Computed values

compound & method & remark & longest Mo–F bond in the adsorbed species [angstrom] \\
\hline
Mo(CH3)F4 adsorbed on Mo(110) & rev-vdW-DF2 & some starts fell apart, so it may be short-lived & 2.15 \\